We ran ωB97M-V//ωB97X-D3(BJ) on gaseous Co(CO)(NO)(NMe3) (name: carbonyl(nitrosyl)(trimethylamine)cobalt) (remark: spin-contaminated) and found that its contribution of cobalt 3d atomic orbitals to the molecular orbital that loses an electron on vertical ionization is 89 %, its contribution of cobalt 4s atomic orbitals to the molecular orbital that loses an electron on vertical ionization is 7 % and its r_rms (ionized orbital, vertical ionization) is 0.9 Å.